Simulation summary

[r²SCAN+rVV10] Au₂Te₄ThTl₂ (C2/m): energy separation between the two highest valence bands = 0.30 eV